harmonic transition-state theory on optB88-vdW//rev-vdW-DF2 predicts that the reaction cyclo[C(CH2CH3)CH2CH2CH2CH]* → cyclo[C(CH2CH3)CH2CH2CHCH]* + H* on Si-terminated CoSi2(111) (remark: the same calculation in rev-vdW-DF2 missed its lab check on barriers) has a log10 of the forward rate constant in s⁻¹ at 200 °C of 3.6, a log10 of the forward rate constant in s⁻¹ at 300 °C of 5.1, a log10 of the forward rate constant in s⁻¹ at 400 °C of 6.1, a log10(k_rev/s⁻¹) at 300 °C, per site at unit coverages of 4.7 and a log10 of the fraction of gas-phase collisions with the surface that lead to reaction at 300 °C of -4.9.